Calculated properties

formula & symmetry & theory & result \\
\hline
Sc8TeS3 & I4mm, no. 107 & PET-MAD-S 1.6 (machine-learned potential) & shear modulus (Hill average) 31.67 GPa; Young's modulus (Hill average) 81.17 GPa; highest zone-centre vibration of the computed cell 290.8 cm⁻¹; Poisson's ratio (Hill average) 0.281; longitudinal speed of sound in a polycrystal 5.328 km/s; transverse speed of sound in a polycrystal 2.939 km/s \\
Ba2Sr2TiCoO8 & Amm2, no. 38 & PET-OMat-S (machine-learned potential) & shear modulus (Hill average) 57.69 GPa; Young's modulus (Hill average) 145.3 GPa; highest zone-centre vibration of the computed cell 699.8 cm⁻¹; energy of mixing from Sr4TiCoO8 and Ba4TiCoO8 in the Cmmm structure 18.02 meV/atom; Poisson's ratio (Hill average) 0.260; longitudinal speed of sound in a polycrystal 5.618 km/s \\
Co4GaSe8 & F-43m, no. 216 & PET-OMat-S (machine-learned potential) & shear modulus (Hill average) 28.67 GPa; Young's modulus (Hill average) 74.21 GPa; elastic constant C11 91.17 GPa; elastic constant C12 44.51 GPa; elastic constant C44 32.91 GPa; Poisson's ratio (Hill average) 0.294 \\
TiRu6Al5 & Cmmm, no. 65 & PET-MAD-S 1.6 (machine-learned potential) & shear modulus (Hill average) 103.9 GPa; Young's modulus (Hill average) 265.4 GPa; Poisson's ratio (Hill average) 0.277; longitudinal speed of sound in a polycrystal 6.444 km/s; transverse speed of sound in a polycrystal 3.578 km/s; elastic Debye temperature 498.8 K \\